Computed values

Q: What does SG4 give for the (101) surface of In4Sn [P4/nbm] (9.2 Å film)?
A: The E_vac − EF is 3.86 eV.

Task: estimate the HISS result for the (11-20) surface plane of rhombohedral Mg2YPd4Al [R-3m, no. 166] (4.5 Å thick film).
Answer: E_vac − EF 3.57 eV